DFT results

rhombohedral ordered CoGe0.125Si0.875 [No. 146] by LDA (remark: doubtful: it includes the strain energy of another functional's geometry) → formation energy -0.68 eV/atom
TlYTe2 [I4/mcm] by r2SCAN → formation energy -1.05 eV/atom
Co2CuAl2 [I4/mmm] by revPBE (remark: doubtful: it includes the strain energy of another functional's geometry) → formation energy -0.22 eV/atom
tetragonal Al2CoRu [No. 123] by LDA → formation energy -0.63 eV/atom
tetragonal SrHfO3 [I4/mcm] by WC (remark: doubtful: it includes the strain energy of another functional's geometry) → formation energy -3.43 eV/atom [lab value: SrHfO3 (monoclinic): formation enthalpy -1827 kJ/mol]
trigonal Se2Te2VW [No. 156] by PBE (remark: doubtful: it includes the strain energy of another functional's geometry) → formation energy -0.36 eV/atom
orthorhombic Cd4O6PbSr [No. 65] by PBE → formation energy -1.10 eV/atom
quartz (O2Si) [No. 152] by r2SCAN → formation energy -3.02 eV/atom [lab value: formation enthalpy -910 kJ/mol, or -3.14 eV/atom (α quartz, 298 K)]
Cd7Ge [P4/mmm] by PET-OMat-S (machine-learned potential) → formation energy 0.06 eV/atom
tetragonal Ir5NiTi4 [No. 123] by LDA (remark: doubtful: it includes the strain energy of another functional's geometry) → formation energy -0.69 eV/atom
TiTaWAl9 [Fmm2] by PBE → formation energy -0.30 eV/atom
BaSrHfNbO6 [F-43m] by MACE-MPA-0 (machine-learned potential) → formation energy -3.19 eV/atom
hexagonal Ag3AsP2Pb3 [No. 174] by PET-OMAD-S (machine-learned potential) → formation energy 0.08 eV/atom
Ga2SbBr [P-6m2] by LDA (remark: doubtful: it includes the strain energy of another functional's geometry) → formation energy -0.16 eV/atom
rhombohedral ordered ZnS0.6Te0.4 [No. 160] by PET-MAD-S 1.6 (machine-learned potential) → formation energy -0.78 eV/atom
monoclinic MnNa5O5 [No. 15], spins ferromagnetic by PBEsol → formation energy -1.55 eV/atom
orthorhombic Fe2PdPt [No. 47] by PET-OMat-S (machine-learned potential) → formation energy -0.15 eV/atom
orthorhombic AlAs2CaLi [No. 47] by PET-OMat-S (machine-learned potential) → formation energy -0.29 eV/atom
trigonal C2MoV [No. 164] by PBEsol → formation energy -0.14 eV/atom
monoclinic NiPdPt2Si4 [No. 6] by r2SCAN → formation energy -0.59 eV/atom
hexagonal GeIr6SiTa [No. 174] by r2SCAN (remark: doubtful: it includes the strain energy of another functional's geometry) → formation energy -0.23 eV/atom
orthorhombic Al6AsP2Sb3 [No. 25] by PET-OMAD-S (machine-learned potential) → formation energy -0.27 eV/atom
Zr2TaN3 [P-3m1] by WC → formation energy -1.88 eV/atom
cubic Pd2Si [No. 225] by BLYP → formation energy -0.46 eV/atom [lab value: Pd2Si (P-62m): formation enthalpy -240.2 kJ/mol]